Calculated properties

Compound & System & Method & Remark & Result \\
\hline
hydroxylated hexagonal La$_{2}$O$_{3}$(0001) surface with 10.0 OH/nm² & reaction O-Hf(C5H5)(NMe2)2* + H2O → O-Hf(C5H5)(NMe2)(OH)* + HNMe2 (co-reactant's ligand exchange; following O-H* + HfCp(NMe2)3 → O-Hf(C5H5)(NMe2)2* + HNMe2; the grafted Hf is bonded to one O and one OH of the surface), 1.20 nm² cell & r2SCAN+rVV10 & this method missed its lab check on barriers; includes a rearrangement after desorption; the barrier may be largely the molecule's release from another site & overall reaction barrier, maximum energy rise from any state to a subsequent state, including product desorption 0.22 eV \\
outward carbon transport at the (111)-oriented palladium surface & 1.7 C atoms/nm², from its most stable site 2.15 to 4.3 Å deep to that up to 2.15 Å deep & BEEF-vdW on rescaled rev-vdW-DF2 geometries & - & overall energy barrier without zero-point correction 1.27 eV \\
migration of the N atom deeper into Rh at its (111) surface & the most weakly bound atom of an adsorbed layer of 5.3 N atoms/nm² (3 per cell), with the others left on the surface, from its most stable site on the surface to that up to 2.15 Å deep & BEEF-vdW on rescaled rev-vdW-DF2 geometries & not checked against measurements & overall energy barrier without zero-point correction 1.81 eV \\
Co(0001) with 1.2 Cl per nm² on its terrace & etch step *CoCl2 + *Cl → CoCl3(g) (the Co is an adatom, and takes Cl from the terrace), 0.84 nm² cell & RPBE//r2SCAN+rVV10 & not checked against measurements; a higher saddle may lie on the way; the open-shell product is less sure; the saddle may be that of another motion & overall activation energy with desorption included, taken as the largest climb from any state to a later one 2.71 eV \\
carbon ingress at the Ni/Si-terminated (111) face of NiSi & axes b < a < c, 1.3 C atoms/nm², from its most stable site on the surface to that up to 2.15 Å deep & BEEF-vdW on rescaled rev-vdW-DF2 geometries & not checked against measurements; the saddle leads to a state with a displaced host atom & overall energy barrier without zero-point correction 1.77 eV \\
hydroxylated α-cristobalite SiO$_{2}$(101) with 4.9 single silanols per nm² & reaction O-SiMe2(NMe2)* + OH → O-SiMe(NMe2)(CH2)* + H2O (hydrogen abstraction by a radical; following O-H* + SiMe2(NMe2)2 → O-SiMe2(NMe2)* + HNMe2; the grafted Si is bonded to one O of the surface), 1.63 nm² cell & rev-vdW-DF2//r2SCAN+rVV10 & not checked against measurements; no saddle was found & overall reaction barrier, maximum energy rise from any state to a subsequent state, including product desorption 0.15 eV \\
Si0.5Ge0.5(100)-(2×1), with one H on each dimer atom & etch step (*Ge)2(*SiH)GeH + Br(g) → (*Ge)2(*SiH)Ge• + HBr(g) (Br• taking H), 1.22 nm² cell & HSE06-D3(BJ)//r2SCAN+rVV10 & this method missed its lab check on barriers; no saddle was found; one random arrangement of the alloy; semilocal DFT tends to lower or remove radicals' barriers & effective barrier (largest energy rise from an earlier to a later state along the pathway, including desorption) 0.33 eV \\
RuAl(110) with 9.0 F per nm² on its terrace & etch step *AlF + *F → AlF2(g) (the Al is an adatom, and takes F from the terrace), 1.00 nm² cell & RPBE//r2SCAN+rVV10 & not checked against measurements; its electronic state is in doubt; r2SCAN+rVV10's magnetism here may be an artefact; the open-shell product is less sure & overall activation energy with desorption included, taken as the largest climb from any state to a later one 2.12 eV \\